Crystal; System; Functional; Remark; Segregation energy from a substitutional site in bulk NiSi2 (negative if bound) [eV]
Cu on a Si site at the Σ5 (310)[001] symmetric tilt grain boundary of CaF2-type NiSi2; substitutional at a Si site 1.2 Å from the GB plane, one solute per 0.92 nm²; r2SCAN meta-GGA; not checked against measurements; 0.42